Simulation summary

RbNdSeS (space group R3m, no. 160) | r²SCAN+rVV10 | me* 0.55 m₀